{"compound": "ScNa₂IO₆", "space_group": "R3̄, #148", "method": "r2SCAN", "bulk modulus B_0 [GPa]": 131}
{"compound": "NaCl-type SrS", "method": "the study of doping limits (r2SCAN+rVV10, against HSE06's band edges)", "p-type pinning energy relative to the VBM [eV]": -0.48, "n-type doping limit below the conduction band minimum [eV]": -1.50}